Computed values

MgNi4S6 [R-3, No. 148]; DFT-PBEsol; average DOS within approximately ±0.4 eV of the Fermi level 0.586 states/eV per atom
MnFe2Pt2Pd7 [Pmm2]; DFT-r2SCAN; average DOS within approximately ±0.4 eV of the Fermi level 0.639 states/eV per atom; spin polarization around the Fermi energy -29.52 %; maximum spin magnetic moment on a single atom 4.120 μB
Ta5Nb5Ge6 [Cm, No. 8], +1.2% shear strain between [010] and [100]; DFT-PBEsol; average DOS within approximately ±0.4 eV of the Fermi level 0.398 states/eV per atom; strain energy E_s 1.037 meV/atom; shear component of the stress tensor 1.682 GPa
HfW3Mo2N6 [P-3m1, No. 164], at 16 GPa; DFT-PBEsol; average DOS within approximately ±0.4 eV of the Fermi level 0.373 states/eV per atom